Computed values

Li2Zn2Se3 (R-3m) (temperature: 300, bands: hse06, carriers: holes, doping: 19) was studied in phonons at Γ and the response to a field (r²SCAN+rVV10), where its static dielectric constant used in AMSET equals 9.7 and its effective polar optical phonon energy equals 25 meV.
Within strained cells' levels (r²SCAN, without spin-orbit coupling), RhCoLi2S4 (No. 10) (temperature: 300, bands: hse06, carriers: holes, doping: 19) is found to have a deformation potential E_def of the valence band of 0.9 eV.
Ti3N3ICl2 (No. 47) was studied in optB86b-vdW, where its magnetic moment equals 0.00 μB/atom.
Within r²SCAN+rVV10, delafossite AgLuO2 (R-3m) is found to have a shear elastic modulus of 31 GPa and an E-modulus of 87 GPa.
Within PBEsol, YBC (Cmcm) is found to have a mass per unit volume of 4.92 g/cc and a DOS at the Fermi level of 0.18 per eV per atom.
ordered MgCuGe0.5Si0.5 (No. 99) was studied in phonons alone in PBEsol, at 300 K, where its electron mean free path at 300 K equals 16.4 nm.
Within PBEsol, Pt2CaGe2 (No. 129) (wavelength: 633, thickness: 10) is found to have a lowest principal plasma energy of 2.19 eV, a reflectivity R(λ = 633 nm) of 67 %, a localised surface plasmon Q factor (−ε1/ε2) for 633 nm light of 0.88, a color coordinate L* of 81, a colour coordinate a* of 1 and a b* component in CIE L*a*b* color space of 20.
Within r²SCAN+rVV10, KSbP2S6 (P212121) is found to have a max. thickness-shear k² of 4.0 %, a largest transverse piezoelectric stress coefficient e31,f of a film clamped in plane of 0.56 C/m2 and a maximum energy harvesting figure of merit e31,f²/ε of 1.2 GPa.
Mo3MgCaO8 (No. 186) was studied in r²SCAN, where its magnetic moment equals 0.00 μB/atom.
Within r²SCAN, Be2Pt3Ni (No. 63) is found to have a maximum local moment m_max of 0.69 μ_B, a μ_0M_s of 0.00 T, an abs((N_↑ − N_↓)/(N_↑ + N_↓)) at EF of 0.0 % and a lowest energy among non-FM spin configurations, referenced to FM of -11.8 meV per magnetic atom.
AlPd2 (No. 62) was studied in r²SCAN, for the best-conducting or the mean polarisation, where its first plasmon energy Ep (best-conducting or mean polarisation) equals 15.69 eV.
Within PBE, Zn3Li2Si (No. 194) is found to have an atomic volume of 15.6 A^3/atom.
ZrIBr (Pmn21) was studied in rev-vdW-DF2, where its formation enthalpy equals -1.12 eV atom⁻¹.
Within r²SCAN, ordered Ga0.5Al0.5N (No. 156) is found to have an atomic volume of 10.9 A^3/atom.
Cs2PdI2Br4 (I4/mmm) was studied in r²SCAN+rVV10, where its magnetic moment equals 0.00 μB/atom.
Within PBEsol, harmonic, Ir3ScLu2 (No. 164) is found to have a lowest non-acoustic phonon frequency at Γ using the PBEsol functional (negative values denote imaginary modes) of 102 1/cm, a GGA-PBEsol frequency of the top Gamma-point phonon excluding the LO shift of 230 1/cm, a minimum phonon wavenumber over wave vectors that double the unit cell (DFT-PBEsol, negative when imaginary) of 53 1/cm, a largest imaginary phonon frequency from PBEsol (shown as negative, 0 if none) of 0 1/cm, a maximum phonon frequency (PBEsol) of 257 1/cm and a PBEsol mean phonon frequency ⟨ω⟩ of 134 1/cm.
Within r²SCAN+rVV10, InYSe2 (No. 166) is found to have a mass per unit volume of 5.36 g/cc, a formation energy ΔEcp relative to the most competing phases of 33 meV atom⁻¹ and a cohesive energy Ec of 4.60 eV atom⁻¹.
AlLaSrO4 (No. 107) (temperature: 300) was studied in r²SCAN, where its r2SCAN-BTE phonon thermal conductivity at 300 K, maximised over all directions equals 10.03 W m⁻¹ K⁻¹, its average LTC at 300 K excluding isotope scattering, from r2SCAN Boltzmann transport calculations equals 9.20 W m⁻¹ K⁻¹, its four-phonon scattering fraction for heat-carrying modes at 300 K from the Boltzmann transport equation with r2SCAN equals 6 % and its r2SCAN BTE mean free path Λ50 at 50% thermal conductivity accumulation at 300 K equals 51.5 nm.
Within r²SCAN, HgPbS2 (No. 166) is found to have a formation enthalpy of -0.35 eV atom⁻¹.
ZnMgNF (No. 123) was studied in r²SCAN, where its mass per unit volume equals 4.72 g/cc, its formation energy ΔEcp relative to the most competing phases equals 207 meV atom⁻¹ and its cohesive energy Ec equals 3.66 eV atom⁻¹.
Within HSE06, K2ClF6H (No. 12) is found to have a high-frequency relative permittivity of 1.90, a lowest optical phonon frequency at Γ of 53 1/cm and a highest phonon frequency at Γ with the non-analytical term correction of 1564 1/cm.
Pt2SrGe2 (No. 139) was studied in r²SCAN, where its atomic volume equals 20.1 A^3/atom.
Within PBE, CdPtNbLi (No. 216) is found to have a formation enthalpy of -0.33 eV atom⁻¹.
NaGeSbO5 (C2/c) was studied in r²SCAN, where its average effective mass of the heavier carrier equals 3.20 m_0 and its heavier-to-lighter carrier mean effective mass ratio equals 8.32.